Calculated properties

According to MVS, Mn2Hg2SeTe3 (P3m1) (remark: not the ground state) has a magnetization M of 1.2 μB/atom.
At the r2SCAN+rVV10 level, Co2 Mn1 (Fd-3m) shows a magnetization M of 2.5 μB/atom.
At the WC level, AgNi (Pm-3m) shows a magnetization M of 0.1 μB/atom.
At the PBEsol+SOC level, Ba2 Ni1 O4 Sr1 (C2/c) shows a magnetization M of 0.2 μB/atom.
According to r²SCAN, L10 MnPd (P4/mmm) (-0.5% biaxial strain in the (001) plane) has a magnetization M of 0.0 μB/atom.
According to r2SCAN+SOC, Mg2 Ni1 O3 (Immm) (-1.5% uniaxial strain along [100]) has a magnetization M of 0.0 μB/atom.
According to HSE, Co1 Nb1 Ti4 (P4/mmm) has a magnetization M of 0.2 μB/atom.
According to GGA-PBEsol, Co2 Ge2 S1 Te3 (R3m) (on the lattice of Sn2Ge2STe3) has a magnetization M of 0.1 μB/atom.